Calculated properties

β-Si₃N₄(0001) surface with 6.0 NH₂ and 6.0 NH groups per nm², Cl atom (bonded to Hf) of intact adsorbed HfCl4, adsorbate coverage of 0.67 per nm²
functional: r²SCAN ΔSCF on r²SCAN+rVV10 geometries
remark: not checked against measurements
Cl 2p3/2 binding energy minus that of Cl bonded to Hf in gaseous HfCl₄: -3.19 eV
initial-state contribution to the Cl 2p3/2 core-level shift relative to Cl bonded to Hf in gas-phase HfCl₄: -2.25 eV
Cl 2p3/2 BE shift due to final-state effects, referenced to Cl bound to Hf in HfCl₄ vapor: -0.94 eV

a-InGaZnO₄ at a low density of 4.75 g/cm³, In atom (neighbours O at 2.09, 2.11, 2.12 and 2.22 Å; nearest metal Ga at 3.08 Å; 1.76 Å from the defect) at an O vacancy (charge +1; the missing O was bonded to 1 In and 2 Ga; nearest metals In at 1.8 Å, Ga at 1.8 Å, Ga at 2.8 Å, Ga at 3.2 Å and Zn at 3.6 Å)
functional: HSE06 on r²SCAN geometries
remark: not checked against measurements; a learned potential made the glass; this method's Ga and In couplings were 30 to 70% too small in two measured radicals; the isotropic part lacks core polarization; this form is never the stable one in HSE06
Fermi contact term for ¹¹⁵In: 1482 MHz
A_min(¹¹⁵In) (hyperfine principal value of smallest magnitude): 1428 MHz
¹¹⁵In hyperfine coupling tensor principal component (intermediate in magnitude): 1433 MHz
¹¹⁵In A-tensor principal value (largest by absolute value): 1586 MHz

AlN, vacancy-boron pair (V_Al–B_Al), q = 0, S = 3/2, approximately C1 symmetry
functional: PBEsol on HSE06 geometries
N↑ − N↓ summed over all Al atoms: 0.07 electrons
N↑ − N↓ summed over all B atoms: -0.01 electrons
N↑ − N↓ summed over all N atoms: 2.94 electrons

a free-standing (001) film of 6 cation layers cut from polar orthorhombic (Pca21) HfO2, polar axis c, with 1 × (3 O replaced by 2 N) on each face per 26 Å² cell, faces named by its polarization as cut
functional: r²SCAN on r²SCAN+rVV10 geometries
remark: not checked against measurements; the film left that phase as it relaxed, and what it became depends on the search
area-normalized excess energy ΔE/2A (average of both faces, relative to the crystal and free NH₃ and H₂O at 0 K): 5.099 J/m²
energy measured from bulk monoclinic (P21/c) and reservoirs of free NH₃ and H₂O at 0 K: 1451.5 meV per cation
vacuum level step across the film (positive-polarization side minus negative-polarization side): 1.39 eV

CF₂(ads) → CF(ads) + F(ads) on the Ru(0001) surface
functional: harmonic transition-state theory on RPBE//rev-vdW-DF2
log10 of the forward rate coefficient in s⁻¹ at 200 °C: 11.7
log10 of the forward rate coefficient in s⁻¹ at 300 °C: 11.9
log10 of the forward rate coefficient in s⁻¹ at 400 °C: 12.0
300 °C reverse rate constant per site at unit coverages, log10(k/s⁻¹): 0.8

methylated amorphous SiO₂ as a model for SiOCH, with 2.8 Si–CH₃ nm⁻² and 1.4 OH nm⁻², bis(ethylcyclopentadienyl)ruthenium adsorbed on a full inhibitor layer of HCOOH (bound by HCOOH + OH* → CHO2* + H2O; 1.4 per nm²), lateral cell area: 1.45 nm²
functional: transition-state theory on r²SCAN+rVV10
remark: not checked against measurements; one patch of a glass that a learned potential made; the slab may have a lower form; with estimated vibrations
molecular desorption activation energy from the local Arrhenius slope at 250 °C: 0.57 eV
log10 of the desorption prefactor of the molecularly adsorbed species in s⁻¹ at 250 °C: 18.2
log10 k_des (k_des in s⁻¹) for desorption of the intact molecule at 150 °C: 11.5
log10 k_des (k_des in s⁻¹) for desorption of the intact molecule at 250 °C: 12.8

fluorite CaF₂, interstitial hydrogen atom (Hᵢ), charge-state-specific ground-state geometry
functional: DFT-HSE06
remark: not checked against measurements
Fermi level above E_V at which the stable charge state changes between +1 and -1, for a hydrostatic volume change of -1.5%: 6.040 eV
Fermi level above E_V at which the stable charge state changes between +1 and -1, for a hydrostatic volume change of +1.5%: 6.026 eV
ε(+1/-1) − E_VBM at -2% (001) biaxial strain, lowest-energy orientation: 5.996 eV
ε(+1/-1) − E_VBM at +2% (001) biaxial strain, lowest-energy orientation: 5.937 eV
Fermi level above E_V at which the stable charge state changes between +1 and -1, for the lowest-energy defect orientation at -1% strain under uniaxial stress along [110]: 6.043 eV
Fermi level above E_V at which the stable charge state changes between +1 and -1, for the lowest-energy defect orientation at +1% strain under uniaxial stress along [110]: 6.042 eV

Mo(cyclo[C(CHCH₃)CHCHCHCHCH]) adsorbed on Mo(321)
functional: rev-vdW-DF2
nearest-neighbour distance from adsorbate Mo to surface Mo: 2.55 Å
nearest-neighbour C_ads–Mo_surf distance: 2.31 Å
d_max(C-C) within the adsorbate: 1.53 Å
maximum Mo-C bond length within the adsorbate: 2.38 Å

protolytic ligand substitution of MoCl₅(g) with (CH₃)₂NNH₂(g) that produces Mo(CH₃N(CH₃)NH)Cl₄(g) and releases HCl(g)
functional: transition-state theory with Eckart tunneling on r²SCAN-D4//ωB97X-D3(BJ)
remark: the same calculation in ωB97M-V missed its lab check on rates; overstated, as the saddle lies below the reactants
log10 of the high-pressure-limit rate constant (cm³ molecule⁻¹ s⁻¹) at 100 °C: -9.6
log10 of the high-pressure-limit rate constant (cm³ molecule⁻¹ s⁻¹) at 200 °C: -10.5
log10 of the high-pressure-limit rate constant (cm³ molecule⁻¹ s⁻¹) at 300 °C: -11.4
log10 of the high-pressure-limit rate constant (cm³ molecule⁻¹ s⁻¹) at 400 °C: -12.0

InP (F-43m) at a substitutional Mg doping level of 7.3×10²⁰ cm⁻³ (In-site dopant fraction x = 3.7%), periodic dopant array, charge state q = 0, cell fixed to the undoped r2SCAN+rVV10 lattice, no SOC
functional: HSE06 on r²SCAN geometries
remark: not checked against measurements
doping-induced valence band edge shift (aligned at the host cores): 0.063 eV
Bloch character retained by the valence band edge: 99 %
Mg character at the top of the valence band: 0.3 %
conduction-band shift ΔE_c relative to the undoped crystal, aligned at the host cores: 0.084 eV
spectral weight retained by the conduction band edge: 97 %
magnesium character of the conduction band edge: 0.2 %

reaction Rh(EtCp)(chd)* + O* → Rh(cyclo[CH2CHCHCHCHCH])(EtCp)* + OH* on Rh(111), chd: 1,3-cyclohexadiene
functional: harmonic transition-state theory on rev-vdW-DF2
remark: this method missed its lab check on barriers
log10 of the site-normalized forward rate constant in s⁻¹ at unit coverages, 200 °C: 2.1
log10 of the site-normalized forward rate constant in s⁻¹ at unit coverages, 300 °C: 4.0
log10 of the site-normalized forward rate constant in s⁻¹ at unit coverages, 400 °C: 5.3
300 °C reverse rate constant per site at unit coverages, log10(k/s⁻¹): -13.3

the aqueous cleavage of the Si-O bond of Si(CH2SiH3)(OH)2-OSiH3 (a cluster model of a low-k film or a silane's monolayer) by HF, 3 further explicit waters, etchant at 1 mol/L, associative path
functional: ωB97M-V/C-PCM//B3LYP-D4
remark: this method missed its lab check; in ωB97M-V/SMD it lies below a neighboring minimum, so is no barrier from that side
Gibbs energy ΔG of transition state 2 (transfer of hydrogen) relative to the infinitely separated reactants at 25 °C: 54.3 kJ/mol
G_rel of the 3rd TS (Si-O bond-breaking step, T = 25 °C, zero at isolated reactants): 39.0 kJ/mol

substitutional Ti at the Rh site of the Σ5 (310)[001] symmetric tilt grain boundary in CsCl-type RhAl, A = 0.84 nm² per solute
functional: DFT-r2SCAN
remark: not checked against measurements
minimum segregation energy over all sites, relative to a substitutional site in bulk RhAl (negative if bound): -1.47 eV

Si (Fd3̄m, cubic), Al on Si's site at the intrinsic stacking fault on (111), charge 0, carrier retained (heavily doped case), bulk site taken as zero
functional: HSE06 on r²SCAN geometries (VASP)
remark: not checked against measurements; the cell has little or no gap
E_seg (hexagonal stacking, 0.4 Å from the fault midplane): -0.144 eV
E_seg (hexagonal stacking, 2.8 Å from the fault midplane): -0.102 eV

corundum (Al₂O₃), hydrogen-chlorine pair (Hᵢ–Cl_O), charge 0, atom: O with 3 Al at 1.83 to 1.92 Å, 2.7 Å from the defect
functional: r²SCAN ΔSCF
remark: such values missed their lab check
O 1s XPS chemical shift relative to the defect-free host: -0.53 eV
initial-state O 1s binding-energy shift with respect to the pristine crystal: -0.37 eV
final-state relaxation contribution to the O 1s BE shift from the perfect-lattice value: -0.16 eV

gaseous InCl3(OH2), name: aquatrichloroindium
functional: ωB97X-D3(BJ)
E_ZPE: 0.774 eV
min. harmonic vib. freq.: 80 cm^-1
highest harmonic frequency: 3877 cm^-1

single Ru atom on S-deficient freestanding monolayer 1T-SnS₂, one S atom removed from the top surface, saddle-point geometry for through-sheet diffusion
functional: r²SCAN+rVV10
energy cost of deforming the sheet: 3.47 eV

clean (100)-oriented TiN surface, O atom (bonded to C, and to Ti of the surface; O-C 1.23 Å, O-surface Ti 2.11 Å) of intact adsorbed Mo(CO)6, adsorbate coverage of 0.86 per nm²
functional: r²SCAN+rVV10
vertical distance above the highest heavy atom of the adsorbate-free surface: 2.0 Å

wurtzite CoO(0001) with 5.7 bridging OH per nm² (a model of cobalt's native oxide), reaction Hf(OiPr)4 → Hf(OiPr)3* + OiPr* (Hf(OiPr)4 = tetraisopropoxohafnium), 1.40 nm² cell, gas at 10 Pa
functional: transition-state theory on rev-vdW-DF2//r²SCAN+rVV10
remark: this method missed its lab check on sticking probabilities; includes a rearrangement of the surface; the saddle may be that of another motion; this method nearly closes the oxide's gap; with estimated vibrations
log10 of the first-order rate constant for reaction of the adsorbed species, in s⁻¹, at 250 °C: 5.2

gaseous Mo(MeCp)⁻, septet, anion of: (methylcyclopentadienyl)molybdenum
functional: ωB97M-V//ωB97X-D3(BJ)
remark: the singlet is spin-contaminated, so the true gap may differ much
electronic energy of the singlet relative to the septet: 0.64 eV

gas-phase dissociative ionization e⁻ + nPrSH → CH3CH2CHSH⁺ + H + 2 e⁻, parent molecule: 1-propanethiol
functional: PBE0-D3(BJ)//ωB97X-D3(BJ)
remark: not checked against measurements
E_th (thermochemical, 0 K): 10.60 eV

gaseous Si(NHMe), name: (methylamido)silicon
functional: ωB97M-V without VV10//ωB97X-D3(BJ)
remark: not checked against measurements
rotationally averaged electronic polarisability in the static limit: 9.22 Å3

dissociation of adsorbed CO into C and O adatoms on the Si-terminated TaSi₂(101̄2) surface
functional: r²SCAN+rVV10//rev-vdW-DF2
remark: not checked against measurements; the surface itself rearranges
energy of reaction with all species adsorbed separately: -1.00 eV

barium-doped Hf₀.₅Zr₀.₅O₂, monoclinic P21/c polymorph, 3.12% cation-site substitution, 1.56% of O sites vacant as compensation, Zr₁₆Hf₁₅BaO₆₃ SQS supercell, one configuration, matched to the polar phase's (001) plane at -1% biaxial strain, own lowest-energy orientation
functional: DFT (LDA)
remark: not checked against measurements
shortest lattice parameter of the pseudocubic cell: 4.949 Å
intermediate pseudocubic lattice constant: 5.165 Å
longest edge of the pseudocubic cell: 5.270 Å